First-principles data

loss of one Br atom from adsorbed AlH$_2$Br to the surface, forming AlH$_2$* and Br*, on Al-terminated Al$_3$Ta(110) | RPBE//rev-vdW-DF2 | reaction barrier measured from the adsorbed reactant: 0.58 eV | saddle-point energy with respect to the gaseous reactant: -1.09 eV
full-Heusler LiIrGa$_2$ | r2SCAN+SOC (remark: not checked against measurements) | S$_F$, summed over both spins: 35.2 Å⁻² | ⟨v$_F$⟩: 8.99 ×10⁵ m/s | electronic density of states at the Fermi energy, N(E$_F$): 0.361 states/(eV atom)
the first transition state in the aqueous oxidation of the Si-H bond of SiH(SiH3)2-H (a cluster model of silicon) by HO2⁻, 3 further explicit waters, etchant at 1 mol/L, multistep oxidation; at this point: Si-O forms | ωB97M-V/SMD//B3LYP-D4 | Wiberg index of the scissile Si–H bond to the leaving group: 0.83 | intrinsic atomic orbital (IAO) charge on the Si center: 0.30 e | IAO charge q(H) of the leaving atom: -0.23 e | bond order (Wiberg) of the nascent Si–O bond: 0.20
clean (0001) surface of ruthenium, reaction [C5H6O2]H* + Hf(MeCp)2Me(OMe) → [C5H6O2]Hf(MeCp)2(OMe)* + CH4 (Hf(MeCp)2Me(OMe) = methoxo(methyl)bis(methylcyclopentadienyl)hafnium) at a full inhibitor layer of acetylacetone (enol) (bound by Hacac → C5H7O2* + ½ H2; 2.5 per nm²), 1.57 nm² cell, gas at 10 Pa | transition-state theory on rev-vdW-DF2//r2SCAN+rVV10 (remark: not checked against measurements; with estimated vibrations) | Arrhenius E$_a$ of the reaction from the adsorbed state at 250 °C: 1.11 eV | log10 of the rate constant from the adsorbed state in s⁻¹ at 250 °C: -0.2 | log k$_b$ (base 10, backward reaction, s⁻¹) at 250 °C: -4.6 | Arrhenius activation energy for desorption of the gaseous product at 250 °C: 0.34 eV | lg(k$_{des}$/s⁻¹) for gaseous product desorption, T = 250 °C: 12.0 | log10 of the reactive sticking coefficient at 250 °C: -11.7
monoclinic gallium oxide, Li substituting for Ga (LiGa), on the Ga site with 4 O neighbours at a mean 1.84 Å, net spin 2 μB at charge 0 and 1 μB at charge -1 | hybrid DFT (HSE06) | acceptor level (0/−1) above E$_v$: 1.35 eV | acceptor level (0/−1) below E$_c$: 2.86 eV
reduced-density amorphous InGaZnO$_4$ (ρ = 5.24 g cm⁻³), In atom (neighbours O at 2.03, 2.12, 2.17 and 2.32 Å; nearest metal Zn at 2.96 Å; 1.89 Å from the defect) with the most spin in its sphere at an O vacancy (charge +1; the missing O was bonded to 1 In and 3 Zn; nearest metals In at 1.9 Å, Zn at 2.3 Å, Zn at 2.3 Å, Zn at 2.5 Å and Ga at 3.8 Å) | DFT (r2SCAN) (remark: not checked against measurements; a learned potential made the glass; this method's Ga and In couplings were 30 to 70% too small in two measured radicals; the isotropic part lacks core polarization; this form is never the stable one in HSE06) | isotropic part of the ¹¹⁵In hyperfine tensor: 3125 MHz | principal ¹¹⁵In hyperfine coupling constant of least magnitude: 3052 MHz | middle eigenvalue of the In-115 hyperfine matrix (ordered by magnitude): 3056 MHz | principal hyperfine parameter A$_{ii}$ of ¹¹⁵In (largest in magnitude): 3266 MHz
gas-phase dissociative ionization e⁻ + HfCl4(OMe2) → HfCl3(OMe2) + Cl⁺ + 2 e⁻ | B2GP-PLYP-D3(BJ)//ωB97X-D3(BJ) (remark: not checked against measurements) | thermochemical threshold at 0 K: 18.07 eV
monoclinic HfO2 (P21/c), interstitial B, net spin 0 μB at charge +1 and 1 μB at charge 0 | DFT (r2SCAN) (remark: one charge is never the lowest (negative U); the host also self-traps holes; such barriers missed their lab check, and real ones can be far lower) | classical thermal barrier for hole capture from the 1D configuration-coordinate model, starting charge state 0: 1.53 eV
(2×1)-reconstructed Si(100) surface with each dimer atom capped by one H, Ga atom (in Cl3Ga; bonded to 3 Cl, and to Si of the surface) of reacted GaCl3 (inserted into a surface Si-Si bond), coverage 0.85 per nm² | r2SCAN ΔSCF on r2SCAN+rVV10 geometries (remark: its lab check passed, but had no case like this; its calibration, in a metal, may not carry over; other products may be lower) | Ga 2p3/2 BE (vs. E$_{vac}$ of the adsorbate-free surface, one-point calibration to experiment): 1122.47 eV
4H-silicon carbide, W substituting for Si (WSi), 4H polytype, charge -1, spin 3/2, on the hexagonal site of Si, about C3v symmetry, nucleus: Si with 4 C at 1.85 to 1.90 Å, 3.11 Å from the atom with the most spin, mean of 6 alike | PBEsol on HSE06 geometries (remark: a mean over unlike nuclei or directions) | spin density integrated over the atom's Voronoi cell: 0.041 electrons
aqueous [LaF5(H2O)]²⁻, octahedral, singlet | ωB97M-V/SMD//B3LYP-D4 with 12 explicit outer waters | combined IAO charge of all outer-sphere H2O molecules: -0.51 e
amorphous In-Ga mixed oxide with a molar In-to-Ga ratio of 1:5, metal with the most spin at an O vacancy holding one H (charge 0; with one electron trapped on metals) | LAK on r2SCAN geometries (remark: not checked against measurements; a learned potential made the glass; the isotropic part lacks core polarization; such forms are almost never the stable ones; most sites may ionize in a larger cell; some sites aren't minima in HSE06) | isotropic ¹¹⁵In hyperfine coupling (mean over 5 sites where that is In): 4661 MHz | minimum isotropic ¹¹⁵In hyperfine coupling constant among 5 sites where that atom is In: 2676 MHz | maximum isotropic ¹¹⁵In hyperfine coupling constant among 5 sites where that atom is In: 6592 MHz | scatter (1σ) of the isotropic ¹¹⁵In hyperfine coupling (over 5 sites where that is In): 1631 MHz
clean Ge(100)-p(2×2) surface with asymmetric dimers, Cl atom (in BCl2; bonded to B; one of 2 alike) of reacted BCl3 (split into BCl2 (on Ge) and Cl (on Ge)), coverage 0.78 per nm² | r2SCAN ΔSCF on r2SCAN+rVV10 geometries (remark: its lab check passed, but had no case like this; other products may be lower; less sure, as electrons probably drifted into a level that the hole pulls down) | Cl 2p3/2 BE (vs. E$_{vac}$ of the adsorbate-free surface, one-point calibration to experiment): 204.76 eV
polar orthorhombic (Pca21) Hf0.5Zr0.5O2 with N on 6.25% of the anion sites and compensating vacancies on 3.12% of the O sites, stress-free, one quasi-random Hf16Zr16O58N4 cell | r2SCAN+rVV10 (remark: not checked against measurements) | calculated VBM–CBM gap (counting any defect levels): 3.76 eV
Ga-substituted wurtzite Al$_{0.67}$Sc$_{0.33}$N (16.7% cation-site substitution), stress-free, one quasi-random Al24Sc16Ga8N48 cell | DFT-PBEsol (remark: the same calculation in r2SCAN+rVV10 missed its lab check) | electronic dielectric constant in the basal plane: 5.60 | ε$_{zz}$^∞ (z ∥ c): 5.90
gas-phase negative ion formation via e⁻ + TaOCl$_2$ → TaOCl⁻ + Cl | B2GP-PLYP-D3(BJ)//ωB97X-D3(BJ) (remark: not checked against measurements) | thermochemical threshold at 0 K: 3.47 eV